Computed values

1. YNbB4(0001) slab (P6/mmm): r²SCAN surface energy σ 2.78 J/m^2
2. Tl2SmCl5 (Pnma), (011) surface: r2SCAN+rVV10 surface energy σ 0.28 J/m^2